Calculated properties

When splitting of surface-bound SiI3OC(CH3)(CHC(CH3)(O)) into acac* and SiI3* on the Ni/Si-terminated (111) facet of NiSi (acac: acetylacetonate) is calculated with harmonic transition-state theory on r2SCAN+rVV10//rev-vdW-DF2 (remark: the same calculation in rev-vdW-DF2 missed its lab check on barriers; only an estimate, as no saddle converged), the log10 of the reverse reaction rate per site in s⁻¹ at unit coverages and 300 °C is -4.4 and the reactive sticking coefficient at 300 °C (log10) is 0.0. We ran harmonic transition-state theory on r2SCAN+rVV10//rev-vdW-DF2 on the reaction HCl* → Cl* + H* on Mo(110) precovered with 5.3 Cl per nm² (1.12 nm² cell) (remark: the same calculation in rev-vdW-DF2 missed its lab check on clean surfaces' barriers; the layer rearranges into a higher form than its reference, and a lower one may exist; the saddle is mainly another motion than the bond's breaking) and found that its log10 of the reverse reaction rate per site in s⁻¹ at unit coverages and 300 °C is -5.3. When the dissociation of adsorbed RhH(PF3) into adsorbed Rh(PF3) and H on Rh(111) is calculated with harmonic transition-state theory on r2SCAN+rVV10//rev-vdW-DF2 (remark: the same calculation in rev-vdW-DF2 missed its lab check on barriers; the slab's lower magnetic state isn't used), the log10 of the reverse reaction rate per site in s⁻¹ at unit coverages and 300 °C is 13.0. When the reaction Ru(EtCp)(dmpd)* → Ru(CH3C(CH)CHC(CH2)CH3)(EtCp)* + H* on Ru(0001) (dmpd: 2,4-dimethylpentadienyl) is calculated with harmonic transition-state theory on r2SCAN+rVV10//rev-vdW-DF2 (remark: the same calculation in rev-vdW-DF2 missed its lab check on barriers), the log10 of the reverse reaction rate per site in s⁻¹ at unit coverages and 300 °C is -16.5 and the reactive sticking coefficient at 300 °C (log10) is 0.0.